the bands' velocities (r2SCAN, with PBEsol's spin-orbit correction) gives BaCaSn2 (Cmcm) a ħω_p (r²SCAN) of 1.63 eV. DFT (r2SCAN) gives Fe8Ga (R-3) a ρ of 8.00 g/cc, an E_compound − E_competing phases of -3 meV atom⁻¹, an energy of cohesion of 4.52 eV atom⁻¹ and a N(EF) of 0.50 per eV per atom. r2SCAN+rVV10 predicts that the (010) face of BaIn4Se7 (Pmn2_1) (remark: perhaps lowered by a distortion) has a surface energy σ of 0.51 J m⁻². DFT (r2SCAN) predicts that the (001) face of RbCd(SCN)3 (P2_1/c) has a surface energy σ of 0.16 J m⁻². G₀W₀@r2SCAN gives Hf4C3N (R-3m) a G0W0 electron lifetime at 2 eV of 11.2 fs, an inelastic mean free path of electrons at 2 eV from one-shot GW of 10.2 nm, an inelastic mean free path of electrons at 5 eV from one-shot GW of 1.8 nm, a hot-hole lifetime at 2 eV (G0W0) of 18.6 fs and an inelastic scattering length of holes at 2 eV in the G0W0 approximation of 10.5 nm. DFT (r2SCAN) predicts that the (331) face of GdNi2 (Fd-3m) has a workfunction of 3.23 eV. HSEsol gives Tl2SeCl6 (Fm-3m) (remark: without LO-TO splitting) a top zone-centre optical mode of 306 cm-1. r2SCAN+rVV10, for one domain at 0 K gives B3 calcium monotelluride a magnitude of the longitudinal piezoelectric coefficient d33 along c of 0.0 pC/N. DFT (r2SCAN) gives Mn2Ir (Cmcm) a shear modulus of 101 GPa and an elastic modulus (E) of 250 GPa. G₀W₀@r2SCAN predicts that SrCdBi2 (I4/mmm) has a G0W0 band narrowing at the Fermi level (r2SCAN starting point) of -4 %, an occupied bandwidth from G₀W₀ on top of r²SCAN of 5.32 eV and a Fermi-level renormalisation factor Z from single-shot GW on r²SCAN of 0.715. r2SCAN+rVV10 gives HgGeSe (Cmme) a redness minus yellowness (a* − b*) of 1.5. DFT (r2SCAN) gives Pd2Bi (I4/mmm) a V/N of 18.6 Å³/atom. DFT (r2SCAN) predicts that LaRh2Si2 (I4/mmm) has a V/N of 17.6 Å³/atom. r2SCAN+rVV10, for the best-conducting or the mean polarisation predicts that Hf4CO (R-3m) (remark: above a zero of ε1 at 1.39 eV that is too damped to count) has a first plasmon energy Ep (best-conducting or mean polarisation) of 17.93 eV. r2SCAN+rVV10 predicts that PdTe5 (P2/m) has a total magnetic moment per atom of 0.00 μB/atom. DFT (r2SCAN) gives Rb2Cd(CO3)2 (R-3m) a V/N of 14.3 Å³/atom. r2SCAN+rVV10 predicts that Na2Cu2HfS4 (C2/m) has a ρ of 4.91 g/cc, an E_compound − E_competing phases of 7 meV atom⁻¹ and an energy of cohesion of 4.50 eV atom⁻¹. an independent-particle absorption spectrum (r2SCAN, shifted to HSE06's gap) gives ZrSnO4 (Cmmm) a computed energy of the absorption threshold above the fundamental gap of 0.71 eV, a birefringence at 589 nm of 0.120 and a refractive index at 589 nm of 2.03. DFT (r2SCAN) predicts that the (001) face of Mn5Co6Al (Cmmm) has a surface energy σ of 2.30 J m⁻². DFT (r2SCAN) gives the (110) face of MgCdZn2O4 (Pmn2_1) a VBM depth below vacuum of 5.95 eV. DFT (r2SCAN) predicts that FeAl6 (Cmcm) has a computed energy band gap of 0.00 eV. TASK predicts that Ba2CaTeO6 (Fm-3m) has a computed TASK lowest direct band gap minus fundamental band gap of 0.00 eV. r2SCAN+rVV10 predicts that the (101) face of AgCd2AlSe4 (I-42m) has a VBM depth below vacuum of 5.81 eV. DFT (r2SCAN) gives ThRhC2 (Amm2) a ρ of 10.25 g/cc, an E_compound − E_competing phases of 120 meV atom⁻¹, an energy of cohesion of 7.03 eV atom⁻¹ and a N(EF) of 0.44 per eV per atom. DFT (r2SCAN) predicts that fergusonite yttrium orthotantalate (C2/c) has an incompressibility of 163 GPa. PBEsol, with the gap widened to HSE06's gives silicon(IV) sulfide (P4_2/nmc) an electronic part of the relative permittivity after widening the bandgap to that of HSE06 of 4.7 and a static dielectric constant ε0 with a scissor correction to the HSE06 gap of 7.2. r2SCAN+U predicts that CuVSbO6 (Pc) has an incompressibility of 165 GPa. the Boltzmann equation for a metal (on r2SCAN's electron-phonon coupling, with PBEsol's spin-orbit correction) gives LuNb2B4 (Immm) an electron MFP at 300 K (r²SCAN, incl. SOC correction if any) of 13.7 nm, an electron-phonon resistivity ρe-ph at T = 300 K of 12.39 uOhm cm, a r2SCAN square-wire resistivity ρ (w = 8 nm, T = 300 K, any SOC correction included) of 14.2 uOhm cm, an electron Drude lifetime τD at T = 300 K from r2SCAN, with spin–orbit correction if any of 19.1 fs, a resistivity along the most resistive direction divided by that along the least resistive (r²SCAN, any spin-orbit correction included) of 2.97 and a phonon-limited resistivity at 300 K along the most conductive direction (r2SCAN, with any spin-orbit correction) of 7.09 uOhm cm. an independent-particle absorption spectrum (r2SCAN, shifted to HSE06's gap) gives MgGa2GeN4 (I-42m) (gap: HSE06, wavelength: 532, thickness: 500) a computed energy of the absorption threshold above the fundamental gap of 0.05 eV, a refractive index at 532 nm of 2.26 and a birefringence at 532 nm of 0.021. DFT (r2SCAN) gives Ta5W3 (P4/mmm) a formation energy of -0.08 eV atom⁻¹. hybrid DFT (HSE06) predicts that Mg2HgCdS4 (I-42m) has a computed minimum direct band gap of 2.63 eV. strained cells' levels (r2SCAN, without spin-orbit coupling) gives SnSi2S6 (C2/c) a hole deformation potential Ξh of 0.8 eV.